First-principles data

formula; space group; case; theory; remark; formation energy [eV]
rock-salt barium monotelluride; Fm-3m, no. 225; neutral vacant Ba site (Va_Ba), tellurium-rich, 32 atoms/cell; MACE-MPA-0 (machine-learned potential); -; 0.62
MnCo2Ge; Fm-3m; neutral Ge vacancy, 32-atom cell, from the pure elements; PBE; -; 3.36
CuPt-ordered Ga0.5In0.5As; R3m, no. 160; neutral vacant Ga site (Va_Ga), vs. pure elements, 28 atoms/cell; PBEsol; doubtful; 2.34
cubic indium monophosphide; F-43m, no. 216; neutral P on the In site (P_In), indium-rich, 32 atoms/cell; PBEsol; -; 2.73
ordered In0.5Ga0.5N; P3m1, no. 156; neutral vacant Ga site (Va_Ga), vs. pure elements, 36 atoms/cell; PBE; -; 6.49
2H-tungsten(IV) sulfide; -; neutral vacant S site (Va_S), tungsten-rich, 24 atoms/cell; PET-OMat-S (machine-learned potential); doubtful: it includes the strain energy of another functional's geometry; 1.77
C2INb3; P-3m1, no. 164; neutral vacant C site (Va_C), vs. pure elements, 24 atoms/cell; PET-OMat-S (machine-learned potential); -; 1.39
MoSi4C5; R3m; neutral C-on-Si antisite (site 4 of 4), 40-atom cell, from the pure elements; LDA; doubtful: it includes the strain energy of another functional's geometry; 3.85
PbS2Zn; P6_3mc, no. 186; neutral vacant Pb site (Va_Pb), vs. pure elements, 32 atoms/cell; LDA; -; 2.55
ordered GaSe0.5S0.5; -; neutral vacant S site (Va_S) in a sheet, vs. pure elements, 36 atoms/cell; PBE; -; 2.97
Al8P3As5; Cm; neutral Al vacancy (site 5 of 8), 32-atom cell, from the pure elements; PBE+D3(BJ); doubtful: it includes the strain energy of another functional's geometry; 4.75
tetragonal Fe2B; I4/mcm; neutral B vacancy, 24-atom cell, B-rich; r²SCAN; -; 1.69
MoRu; P-6m2, no. 187; neutral vacant Ru site (Va_Ru), biaxially strained by +1.2% in the (0001) plane, supercell of 36 atoms, molybdenum-rich; r²SCAN; -; 3.00
Al2SbBi; Pm; neutral Sb vacancy (site 1 of 3), 24-atom cell, from the pure elements; r²SCAN; doubtful: it includes the strain energy of another functional's geometry; 3.76
AlGaO3; R32, no. 155; neutral vacant Al site (Va_Al), vs. pure elements, 40 atoms/cell; PBE+D3(BJ); doubtful: it includes the strain energy of another functional's geometry; 12.38
ordered Ge0.75Si0.25O2; C2, no. 5; neutral vacant Ge site (Va_Ge) (site 2 of 2), vs. pure elements, 24 atoms/cell; r2SCAN+rVV10; doubtful: it includes the strain energy of another functional's geometry; 11.99
In4SSeTe2; P3m1, no. 156; neutral vacant Te site (Va_Te) (site 1 of 2), vs. pure elements, 32 atoms/cell; r2SCAN+D4; -; 2.11
S2Se2TaW; P3m1, no. 156; neutral W on the Se site (W_Se) (next to 3 W), vs. pure elements, 24 atoms/cell; TPSS; doubtful: it includes the strain energy of another functional's geometry; 5.28
ordered InP0.5As0.5; Pm, no. 6; neutral P on the In site (P_In) (site 6 of 6), vs. pure elements, 24 atoms/cell; SevenNet-0+D3(BJ) (machine-learned potential); -; 1.00
AlO3Ti; R3c, no. 161; neutral vacant Ti site (Va_Ti), vs. pure elements, 40 atoms/cell; PBEsol; -; 0.62
WC-type NbN; P-6m2; neutral Nb vacancy, under -0.5% of biaxial strain in the (0001) plane, 36-atom cell, Nb-rich; r²SCAN; -; 3.77
BiSbSe4Sn; R3m, no. 160; neutral vacant Sb site (Va_Sb), vs. pure elements, 28 atoms/cell; rev-vdW-DF2; -; 1.36
Li2LaAl; Fm-3m; neutral Li vacancy, 32-atom cell, from the pure elements; optB88-vdW; doubtful: it includes the strain energy of another functional's geometry; 0.59
CInTiZr; P-6m2, no. 187; neutral vacant In site (Va_In) (next to 6 In and 6 Zr), vs. pure elements, 32 atoms/cell; LAK; doubtful: it includes the strain energy of another functional's geometry; 2.31